With r²SCAN+rVV10, we obtain for layered hexagonal (held flat) GaN with In on 33.3% of the cation sites (stress-free, one quasi-random Ga32In16N48 cell) (remark: not checked against measurements) an energy relative to the wurtzite phase of 419.7 meV per formula unit.
With transition-state theory on r²SCAN+rVV10, we obtain for bis(cyclopentadienyl)dihydridomolybdenum adsorbed on a full inhibitor layer of (dimethylamino)trimethylsilane (bound by SiMe3(NMe2) + H* → SiC3H9* + C2H7N; 2.8 per nm²), less one molecule per cell, on amorphous SiO2 with 4.1 OH per nm² (1.45 nm² cell, gas at 10 Pa) (remark: not checked against measurements; one patch of a glass that a learned potential made; the slab has a lower form; with estimated vibrations) a log10 of the equilibrium fractional coverage by the intact molecule, ignoring reactions (250 °C) of -7.1.
With r²SCAN+rVV10, we obtain for a lone Cu adatom on Cu(111) strained biaxially by +1.5% a distance to the nearest Cu atom (at its lowest site) of 2.35 Å, a height above the clean surface's outermost atom (at its lowest site) of 1.80 Å, a Bader charge (at its lowest site) of 0.03 e, a magnitude of its Hirshfeld spin moment (at its lowest site) of 0.00 μB and an energy in the hcp hollow less that in the fcc hollow of 0.014 eV.
Calculations on B_Si substitution at the Σ11 (113)[1$\bar{1}$0] STGB in CaF2-type CoSi$_{2}$ (1.07 solutes per nm² of boundary) with RPBE (remark: not checked against measurements) yield a segregation energy from the same sort of site in bulk CoSi2 (negative if bound) (most stable site) of -1.06 eV.
Calculations on a near-interface N dangling bond back-bonded to two Ga and one Al for SiO$_{2}$ on polar Al$_{0.25}$Ga$_{0.75}$N faces (0.8 Å into the Al0.25Ga0.75N from interface 2, the N face, (000-1), of Al0.25Ga0.75N against SiO2, total charge 0, reaction: N• + H2 → N-H + H) with DFT-r2SCAN (remark: one path at one site in one model; the start is hardly a minimum; the reactants have a lower arrangement; only H's modes are counted; not checked against measurements) yield a zero-point correction to the forward barrier (with hydrogen) of -0.036 eV, a zero-point correction to the forward barrier (with deuterium) of -0.025 eV, a zero-point correction to the reverse barrier (with hydrogen) of -0.028 eV, a zero-point correction to the reverse barrier (with deuterium) of -0.020 eV, a zero-point correction to the reaction energy (with hydrogen) of -0.007 eV and a zero-point correction to the reaction energy (with deuterium) of -0.005 eV.
With optB88-vdW//rev-vdW-DF2, we obtain for PO* → O* + P* on Ru/Si-terminated CsCl-type RuSi(110) (remark: the same calculation in rev-vdW-DF2 missed its lab check) an activation barrier from the adsorbed reactant of 1.02 eV.
Calculations on polar orthorhombic (Pca21) ZrO2 with La on 12.5% of the cation sites, Si on 6.25% of the cation sites and compensating vacancies on 3.12% of the O sites (stress-free, one quasi-random Zr26La4Si2O62 cell) with r²SCAN+rVV10 (remark: the polar phase is strongly distorted) yield a density of 5.823 g/cm³ and an effective polar phonon frequency of 270 cm-1.
With scalar-relativistic CCSD(T), we obtain for a neutral Ca atom interacting with a neutral Hf atom in vacuum (lowest potential curve found, separated-atom asymptote set to zero) (remark: not checked against measurements; lacks spin-orbit coupling, which matters here) an interaction energy (1.6 Å apart) of 13.75 eV, an interaction energy (1.8 Å apart) of 6.845 eV, an interaction energy (2 Å apart) of 3.664 eV, an interaction energy (2.2 Å apart) of 2.279 eV, an interaction energy (2.4 Å apart) of 1.122 eV and an interaction energy (2.6 Å apart) of 0.489 eV.